Computed values

HSE06+D3 predicts that HRhS2 [Pmn21] has a longest Rh bond length in the first coordination shell of 2.368 angstrom. r2SCAN predicts that ZrRhNiCu [Pmmm] (+3% uniaxial strain along [001]) has a longest Rh bond length in the first coordination shell of 2.821 angstrom and an average transverse strain of -0.860 %. r2SCAN gives orthorhombic RhYC2 [Amm2] a longest Rh bond length in the first coordination shell of 2.131 angstrom.